DFT results

* BaPbS2 (R-3m), (11-20) surface, 8.7 Å film: HSE06@PBE electron affinity χ 1.72 eV
* δ-Ni2Al3 (P-3m1), (0001) surface, 19.7 Å film: LDA calculated band gap 0.00 eV
* YIr2Si2 (I4/mmm, No. 139), (100)-oriented surface, film thickness 10.0 Å: r2SCAN N(E) within ~0.2 eV of EF 0.462 states/eV per atom
* Na3Ag2Cl5 (Immm), (010) surface, 8.3 Å film: PBE0+D3(BJ) electron affinity χ 2.05 eV
* SrIn2P2 (P6_3/mmc, No. 194), (11-20)-oriented surface, film thickness 6.2 Å: PBE calculated band gap 0.00 eV
* ordered Ge0.6Si0.4 (Cm, No. 8), tin substitutional on germanium (site 6 of 6), sublattice concentration 1/18: HSE06@PBE calculated largest Eg near the Fermi energy 0.981 eV, calculated gap between the highest occupied and lowest unoccupied levels 0.981 eV [observed: Ge0.6Si0.4 (alloy, amorphous): optical gap = 1.53 eV (film, hydrogenated (about 10 at.% H), E04 gap (absorption 10^4 cm-1), photothermal deflection spectroscopy)]
* Ga2AlSbAs2 (Imm2, No. 44), magnesium substitutional on gallium (next to 4 As), sublattice concentration 1/10: PBEsol cell parameter a 4.142 Å, b lattice parameter 4.126 Å, unit-cell parameter c 17.51 Å, average of the 4 shortest interatomic distances from the doping site 2.591 Å, change in cell volume per atom 0.841 %
* Cs6Cl5Br (Cmmm, No. 65), neutral vacancy on the chlorine sublattice (site 1 of 3), cell size N_atoms = 24: WC (remark: doubtful) net spin magnetic moment per cell 0.001 μ_B, max. atomic spin moment ms 0.000 μ_B